Formula; Symmetry; Case; Method; Remark; Result
Cu3Sn; -; slab cut parallel to the (0001) plane, ~8 Å thick, outermost Sn replaced by Ir; DFT-r2SCAN; -; computed bandgap 0.00 eV
ordered Mg0.25Zn0.75O; No. 160; neutral native zinc interstitial, 32-atom supercell, elemental reference states; PET-OMat-S (machine-learned potential); -; formation energy E_f 3.96 eV
PtNi2; No. 164; neutral nickel vacancy, 27-atom cell, Pt-rich growth conditions; DFT-PBE; -; formation energy E_f 1.33 eV
(11-20)-oriented Cu4Al3 surface; No. 166; 6.7 Å thick layer; DFT-r2SCAN; doubtful: it includes the strain energy of another functional's geometry; E_surf 1.29 J m-2
(110)-oriented TiSnSe4 surface; No. 74; 7.8 Å thick layer; DFT-PBEsol; -; ionisation energy 5.71 eV
(110)-oriented YSc4N5 surface; No. 139; 4.6 Å thick layer; DFT-PBEsol; -; ionisation energy 3.00 eV
Sn2PbMg3Se6; No. 12; -; PET-OMat-S (machine-learned potential); -; formation enthalpy -0.82 eV per atom
SiSn; P3m1; (11-20) surface, 4.3 Å film, hydrogen-capped; DFT (LDA); -; conduction band minimum below the vacuum level 3.25 eV
ordered W0.5Mo0.5S1.5Se0.5; No. 8; substitutional rhenium on the molybdenum site (next to 5 S and 1 Se), 1 out of 4; r2SCAN+rVV10; -; "computed width of the largest electronic gap close to EF 0.475 eV; computed highest occupied to lowest unoccupied eigenvalue gap 0.000 eV"
PtGe2 (platinum digermanide); -; slab cut parallel to the (100) plane, ~12 Å thick, outermost Ge replaced by Al; DFT-PBE; -; "⟨dNN⟩ 2.478 Å; height difference Δz between the highest and lowest atoms 10.73 Å; dNN between a substituted site and the rest of the film 2.445 Å"
R8 germanium; -; indium substitutional (site 2 of 2), 1 out of 32; DFT-PBE; -; substitution energy E_sub 0.39 eV
Ni2B (dinickel boride); No. 140; substitutional nitrogen on the boron site, 1 out of 8; DFT-PBEsol; -; average DOS within approximately ±0.4 eV of the Fermi level 0.667 states/eV per atom